{"formula": "GaZn2Pt", "sg": "No. 194", "xc": "DFT (r2SCAN)", "net magnetic moment [μB/atom]": 0.0}
{"formula": "Bi3GdCa4", "sg": "No. 188", "xc": "DFT (r2SCAN)", "net magnetic moment [μB/atom]": 0.0}
{"formula": "Suzuki phase MnNa6Cl8", "xc": "DFT (r2SCAN)", "net magnetic moment [μB/atom]": 0.0}
{"formula": "Nb3Rb2Cl9", "sg": "No. 12", "xc": "r2SCAN+rVV10", "net magnetic moment [μB/atom]": 0.0}
{"formula": "Mo2S3", "sg": "No. 11", "xc": "DFT (r2SCAN)", "remark": "the magnetic order is undecided", "net magnetic moment [μB/atom]": 0.0}
{"formula": "Cd2GeSiP4", "sg": "No. 82", "xc": "DFT (r2SCAN)", "net magnetic moment [μB/atom]": 0.0}
{"formula": "NaLaMgWO6", "sg": "C2/m", "xc": "DFT (r2SCAN)", "net magnetic moment [μB/atom]": 0.0}
{"formula": "BaMn2P2O8", "sg": "No. 148", "xc": "r2SCAN+U", "net magnetic moment [μB/atom]": 0.0}
{"formula": "alpha-ZrS2O8", "xc": "DFT (r2SCAN)", "net magnetic moment [μB/atom]": 0.0}
{"formula": "ZrNi2Ge", "sg": "No. 194", "xc": "DFT (r2SCAN)", "remark": "the magnetic order is undecided", "net magnetic moment [μB/atom]": 0.1}
{"formula": "Hf3GeC2", "sg": "No. 194", "xc": "DFT (r2SCAN)", "net magnetic moment [μB/atom]": 0.0}
{"formula": "Sr3Hg2", "sg": "P4/mbm", "xc": "DFT (r2SCAN)", "net magnetic moment [μB/atom]": 0.0}
{"formula": "HgMg2", "sg": "No. 62", "xc": "DFT (r2SCAN)", "net magnetic moment [μB/atom]": 0.0}
{"formula": "Be2ZnTe3", "sg": "No. 9", "xc": "hybrid DFT (HSE06)", "net magnetic moment [μB/atom]": 0.0}
{"formula": "AcPd2Ge2", "sg": "C2/c", "xc": "DFT (PBEsol)", "net magnetic moment [μB/atom]": 0.0}
{"formula": "Zn2TiGe", "sg": "No. 123", "xc": "DFT (r2SCAN)", "net magnetic moment [μB/atom]": 0.0}